{"formula": "T-phase (P4mm) PbTiO3 (001) layer between two grounded Pt (001) contacts", "case": "17 cation planes thick, ending in TiO2, fcc Pt strained to fit the film, abrupt single-domain model, with Nb in place of all the outermost cations at its top interface, polarized toward the top interface, planes counted from the interface that the polarization points away from", "xc": "r2SCAN+rVV10", "remark": "not checked against measurements", "mean Bader charge per cation in cation plane 13 [e]": 2.29, "mean Bader charge per cation in cation plane 14 [e]": 1.43, "mean Bader charge per cation in cation plane 15 [e]": 2.28, "mean Bader charge per cation in cation plane 16 [e]": 1.46, "mean Bader charge per cation in cation plane 17 [e]": 2.39}
{"formula": "a shorted capacitor of tetragonal (P4mm) KNbO3 (001) between TiC(001) electrodes", "case": "17 cation planes thick, ending in KO, rock-salt TiC strained to fit the film, abrupt single-domain model, planes counted from the interface that the polarization points away from", "xc": "r2SCAN+rVV10", "remark": "not checked against measurements; the electrode is strained by up to 8.1%", "mean Bader charge per cation in cation plane 13 [e]": 0.83, "mean Bader charge per cation in cation plane 14 [e]": 2.86, "mean Bader charge per cation in cation plane 15 [e]": 0.83, "mean Bader charge per cation in cation plane 16 [e]": 2.84, "mean Bader charge per cation in cation plane 17 [e]": 0.80}
{"formula": "tetragonal-phase (P4mm) PbTiO3(001) with SrO-terminated SrRuO3(001) top and bottom contacts shorted together", "case": "17 cation planes thick, ending in TiO2, cubic perovskite SrRuO3 strained to fit the film, abrupt single-domain model, with Al in place of all the outermost cations at its top interface, polarized toward the top interface, reached by spontaneous reversal from the opposite polarity, planes counted from the interface that the polarization points away from", "xc": "r2SCAN+rVV10", "remark": "not checked against measurements", "mean Bader charge per cation in cation plane 13 [e]": 2.30, "mean Bader charge per cation in cation plane 14 [e]": 1.43, "mean Bader charge per cation in cation plane 15 [e]": 2.31, "mean Bader charge per cation in cation plane 16 [e]": 1.39, "mean Bader charge per cation in cation plane 17 [e]": 2.52}
{"formula": "(001)-oriented ferroelectric PbTiO3 film (P4mm) sandwiched between short-circuited TiN(001) electrodes", "case": "16 cation planes thick, ending in TiO2 below and PbO above, rock-salt TiN strained to fit the film, abrupt single-domain model, polarized toward the top interface, planes counted from the interface that the polarization points away from", "xc": "r2SCAN+rVV10", "remark": "not checked against measurements; the electrode is strained by up to 8.1%", "mean Bader charge per cation in cation plane 13 [e]": 2.28, "mean Bader charge per cation in cation plane 14 [e]": 1.42, "mean Bader charge per cation in cation plane 15 [e]": 2.25, "mean Bader charge per cation in cation plane 16 [e]": 1.16}
{"formula": "a shorted capacitor of tetragonal (P4mm) BaTiO3 (001) between V(001) electrodes", "case": "17 cation planes thick, ending in BaO, bcc V strained to fit the film, abrupt single-domain model, polarity named as it started, planes counted from the interface that the polarization points away from", "xc": "r2SCAN+rVV10", "remark": "not checked against measurements; the electrode is strained by up to 5.9%; the film lost most of its polarization as it relaxed", "mean Bader charge per cation in cation plane 13 [e]": 1.56, "mean Bader charge per cation in cation plane 14 [e]": 2.25, "mean Bader charge per cation in cation plane 15 [e]": 1.56, "mean Bader charge per cation in cation plane 16 [e]": 2.21, "mean Bader charge per cation in cation plane 17 [e]": 1.43}
{"formula": "a shorted capacitor of tetragonal (P4mm) BaTiO3 (001) between Rh-ended RhAl(001) electrodes", "case": "17 cation planes thick, ending in BaO, CsCl-type RhAl strained to fit the film, abrupt single-domain model, planes counted from the interface that the polarization points away from", "xc": "r2SCAN+rVV10", "remark": "not checked against measurements; the electrode is strained by up to 5.7%", "mean Bader charge per cation in cation plane 13 [e]": 1.56, "mean Bader charge per cation in cation plane 14 [e]": 2.29, "mean Bader charge per cation in cation plane 15 [e]": 1.56, "mean Bader charge per cation in cation plane 16 [e]": 2.27, "mean Bader charge per cation in cation plane 17 [e]": 1.50}
{"formula": "T-phase (P4mm) BaTiO3 (001) layer between two grounded Ag (001) contacts", "case": "16 cation planes thick, ending in TiO2 below and BaO above, fcc Ag strained to fit the film, abrupt single-domain model, polarized toward the top interface, reached by spontaneous reversal from the opposite polarity, planes counted from the interface that the polarization points away from", "xc": "r2SCAN+rVV10", "remark": "not checked against measurements", "mean Bader charge per cation in cation plane 13 [e]": 2.29, "mean Bader charge per cation in cation plane 14 [e]": 1.56, "mean Bader charge per cation in cation plane 15 [e]": 2.27, "mean Bader charge per cation in cation plane 16 [e]": 1.54}
{"formula": "tetragonal-phase (P4mm) KNbO3(001) with MoO2-terminated SrMoO3(001) top and bottom contacts shorted together", "case": "17 cation planes thick, ending in KO, cubic perovskite SrMoO3 strained to fit the film, abrupt single-domain model, planes counted from the interface that the polarization points away from", "xc": "r2SCAN+rVV10", "remark": "not checked against measurements", "mean Bader charge per cation in cation plane 13 [e]": 0.83, "mean Bader charge per cation in cation plane 14 [e]": 2.84, "mean Bader charge per cation in cation plane 15 [e]": 0.83, "mean Bader charge per cation in cation plane 16 [e]": 2.81, "mean Bader charge per cation in cation plane 17 [e]": 0.83}
{"formula": "tetragonal-phase (P4mm) BaTiO3(001) with LaO-terminated LaNiO3(001) top and bottom contacts shorted together", "case": "17 cation planes thick, ending in TiO2, cubic perovskite LaNiO3 strained to fit the film, abrupt single-domain model, planes counted from the interface that the polarization points away from", "xc": "r2SCAN+rVV10", "remark": "not checked against measurements", "mean Bader charge per cation in cation plane 13 [e]": 2.30, "mean Bader charge per cation in cation plane 14 [e]": 1.56, "mean Bader charge per cation in cation plane 15 [e]": 2.30, "mean Bader charge per cation in cation plane 16 [e]": 1.56, "mean Bader charge per cation in cation plane 17 [e]": 2.29}